Calculated properties

Calculations on AlMe2Cl adsorbed on fluorinated wurtzite ZnO(0001), with 5.6 bridging F per nm² (coverage 0.92 per nm², intact) with RPBE-D3//r²SCAN+rVV10 (remark: not checked against measurements; the slab has an unscreened polarization field; counts from the monomer, though the vapour can be largely dimers; at best metastable, as a reacted form is lower in r2SCAN+rVV10; a bond of the surface opens) yield an energy of adsorption, negative when adsorption is favorable of -2.21 eV.